Computed values

We ran DFT-PBEsol on tetragonal Nb4FeCu3 (P4/mmm, No. 123) and found that its elastic constant C33 is 248.8 GPa, its elastic constant C44 is 98.93 GPa, its Poisson's ratio (Hill average) is 0.366, its longitudinal speed of sound in a polycrystal is 5.380 km/s, its transverse speed of sound in a polycrystal is 2.475 km/s and its elastic Debye temperature is 341.7 K. We ran hybrid DFT (HSE06) on tetragonal MgCdS2 (P-4m2, No. 115) and found that its elastic constant C33 is 71.87 GPa, its elastic constant C44 is 29.17 GPa, its Poisson's ratio (Hill average) is 0.350, its longitudinal speed of sound in a polycrystal is 4.969 km/s, its transverse speed of sound in a polycrystal is 2.389 km/s and its elastic Debye temperature is 277.0 K. We ran rVV10 on ZrFeC2 (P4/nmm) and found that its elastic constant C33 is 485.2 GPa, its elastic constant C44 is 86.30 GPa, its Poisson's ratio (Hill average) is 0.293, its longitudinal speed of sound in a polycrystal is 7.616 km/s, its transverse speed of sound in a polycrystal is 4.124 km/s and its elastic Debye temperature is 626.4 K. When hexagonal YPd2Tl3 (P6/mmm, No. 191) is calculated with DFT-PBEsol, the elastic constant C33 is 156.6 GPa, the elastic constant C44 is 37.46 GPa, the Poisson's ratio (Hill average) is 0.345, the longitudinal speed of sound in a polycrystal is 3.358 km/s, the transverse speed of sound in a polycrystal is 1.632 km/s and the elastic Debye temperature is 194.3 K.